Within LDA, Hf0.5Zr0.5O2 + 6.25 at.% Gd (cation basis), orthorhombic Pbca, antipolar, with 1.56% of O sites empty to balance the dopant charge (ε_xx = ε_yy = +3% referred to the polar phase's (001) plane, this phase's own lowest-energy orientation, one SQS realization, Hf15Zr15Gd2O63) (remark: not checked against measurements) is found to have a shortest edge of the pseudocubic cell of 4.863 Å, a middle edge of the pseudocubic cell of 5.166 Å and a longest edge of the pseudocubic cell of 5.369 Å.
Within LDA, tetragonal (P42/nmc) HfO2 with Ce on 6.25% of the cation sites, with the dopants filling adjacent cation planes in turn, normal to the polar phase's b axis (stress-free, Hf30Ce2O64 cell) is found to have a shortest edge of the pseudocubic cell of 5.027 Å, a middle edge of the pseudocubic cell of 5.028 Å and a longest edge of the pseudocubic cell of 5.116 Å.
tetragonal Hf0.5Zr0.5O2 in P42/nmc with La at 12.5% and Si at 6.25% of the cation sites and O vacancies at 3.12% of the O sites for charge neutrality (cell and ions relaxed to zero stress, single Hf13Zr13La4Si2O62 SQS cell) was studied in HSE06 (remark: not checked against measurements; the tetragonal cell is distorted, and is tetragonal only on average), where its shortest edge of the pseudocubic cell equals 5.142 Å, its middle edge of the pseudocubic cell equals 5.194 Å and its longest edge of the pseudocubic cell equals 5.198 Å.
Within HSE06, charge-compensated Al-doped tetragonal Hf0.75Zr0.25O2 (P42/nmc) with Al on 12.5% of cation sites and vacancies on 3.12% of O sites (cell and ions relaxed to zero stress, single Hf21Zr7Al4O62 SQS cell) (remark: not checked against measurements; the tetragonal cell is distorted, and is tetragonal only on average) is found to have a shortest edge of the pseudocubic cell of 5.049 Å, a middle edge of the pseudocubic cell of 5.052 Å and a longest edge of the pseudocubic cell of 5.198 Å.
Within r2SCAN+rVV10, the polar Pca2₁ phase of Hf0.5Zr0.5O2 with 6.25 cat.% Y and compensating vacancies on 1.56% of O sites (ε_xx = ε_yy = -1% referred to the polar phase's (001) plane, this phase's own lowest-energy orientation, one SQS realization, Hf15Zr15Y2O63) (remark: not checked against measurements) is found to have a shortest edge of the pseudocubic cell of 5.004 Å, a middle edge of the pseudocubic cell of 5.126 Å and a longest edge of the pseudocubic cell of 5.210 Å.
Within r2SCAN+rVV10, antipolar orthorhombic (Pbca) ZrO2 with Gd on 6.25% of the cation sites, Ga on 6.25% of the cation sites and compensating vacancies on 3.12% of the O sites (stress-free, one quasi-random Zr28Gd2Ga2O62 cell) (remark: not checked against measurements) is found to have a shortest edge of the pseudocubic cell of 5.067 Å, a middle edge of the pseudocubic cell of 5.117 Å and a longest edge of the pseudocubic cell of 5.215 Å.
germanium-doped tetragonal-phase ZrO2 (P42/nmc), doping level 6.25% of cation sites (ε_xx = ε_yy = +2% referred to the polar phase's (111) plane, this phase's own lowest-energy orientation, one SQS realization, Zr30Ge2O64) was studied in r2SCAN (remark: not checked against measurements; the tetragonal cell is distorted, and is tetragonal only on average), where its shortest edge of the pseudocubic cell equals 5.099 Å, its middle edge of the pseudocubic cell equals 5.134 Å and its longest edge of the pseudocubic cell equals 5.270 Å.
Ce-doped polar orthorhombic Hf0.5Zr0.5O2 (Pca2₁) with Ce on 6.25% of cation sites (ε_xx = ε_yy = +3% referred to the polar phase's (111) plane, this phase's own lowest-energy orientation, one SQS realization, Hf15Zr15Ce2O64) was studied in PBEsol (remark: not checked against measurements), where its shortest edge of the pseudocubic cell equals 5.131 Å, its middle edge of the pseudocubic cell equals 5.132 Å and its longest edge of the pseudocubic cell equals 5.328 Å.
tetragonal (P42/nmc) Hf0.5Zr0.5O2 with Sc on 6.25% of the cation sites and F on 3.12% of the anion sites (stress-free, one quasi-random Hf15Zr15Sc2O62F2 cell) was studied in r2SCAN (remark: not checked against measurements), where its shortest edge of the pseudocubic cell equals 5.080 Å, its middle edge of the pseudocubic cell equals 5.082 Å and its longest edge of the pseudocubic cell equals 5.216 Å.
Within LDA, antipolar Pbca Hf0.5Zr0.5O2 co-doped with 12.5% La and 6.25% Ge on the cation sublattice and charge-compensated by 3.12% vacancies on the O sublattice (cell and ions relaxed to zero stress, single Hf13Zr13La4Ge2O62 SQS cell) (remark: not checked against measurements) is found to have a shortest edge of the pseudocubic cell of 5.043 Å, a middle edge of the pseudocubic cell of 5.099 Å and a longest edge of the pseudocubic cell of 5.200 Å.
Within LDA, tetragonal (P42/nmc) HfO2 with Sm on 18.8% of the cation sites and compensating vacancies on 4.69% of the O sites (stress-free, one quasi-random Hf26Sm6O61 cell) (remark: not checked against measurements; the tetragonal cell is distorted, and is tetragonal only on average; nearer to cubic than to tetragonal) is found to have a shortest edge of the pseudocubic cell of 5.092 Å, a middle edge of the pseudocubic cell of 5.093 Å and a longest edge of the pseudocubic cell of 5.095 Å.
Within r2SCAN, the polar Pca2₁ phase of ZrO2 with 6.25 cat.% Gd and compensating vacancies on 1.56% of O sites (ε_xx = ε_yy = -1% referred to the polar phase's (001) plane, this phase's own lowest-energy orientation, one SQS realization, Zr30Gd2O63) (remark: not checked against measurements) is found to have a shortest edge of the pseudocubic cell of 5.048 Å, a middle edge of the pseudocubic cell of 5.172 Å and a longest edge of the pseudocubic cell of 5.239 Å.
P21/c Hf0.5Zr0.5O2 with 3.12% of the cations replaced by Ca, charge-balanced by O vacancies at 1.56% site concentration (ε_xx = ε_yy = +1% referred to the polar phase's (001) plane, this phase's own lowest-energy orientation, one SQS realization, Zr16Hf15CaO63) was studied in r2SCAN+rVV10 (remark: not checked against measurements), where its shortest edge of the pseudocubic cell equals 5.095 Å, its middle edge of the pseudocubic cell equals 5.241 Å and its longest edge of the pseudocubic cell equals 5.306 Å.
Within r2SCAN, Hf0.5Zr0.5O2:Si (6.25 cat%) in the monoclinic P21/c phase (ε_xx = ε_yy = 0% referred to the polar phase's (001) plane, this phase's own lowest-energy orientation, one SQS realization, Hf15Zr15Si2O64) (remark: not checked against measurements; the monoclinic phase is strongly distorted) is found to have a shortest edge of the pseudocubic cell of 5.034 Å, a middle edge of the pseudocubic cell of 5.185 Å and a longest edge of the pseudocubic cell of 5.320 Å.
antipolar orthorhombic (Pbca) ZrO2 with Al on 3.12% of the cation sites, Sc on 3.12% of the cation sites and compensating vacancies on 1.56% of the O sites (stress-free, one quasi-random Zr30AlScO63 cell) was studied in r2SCAN (remark: not checked against measurements), where its shortest edge of the pseudocubic cell equals 5.039 Å, its middle edge of the pseudocubic cell equals 5.095 Å and its longest edge of the pseudocubic cell equals 5.251 Å.
Within PBEsol, antipolar Pbca HfO2 co-doped with 6.25% Gd and 3.12% Si on the cation sublattice and charge-compensated by 1.56% vacancies on the O sublattice (cell and ions relaxed to zero stress, single Hf29Gd2SiO63 SQS cell) (remark: not checked against measurements) is found to have a shortest edge of the pseudocubic cell of 5.015 Å, a middle edge of the pseudocubic cell of 5.068 Å and a longest edge of the pseudocubic cell of 5.218 Å.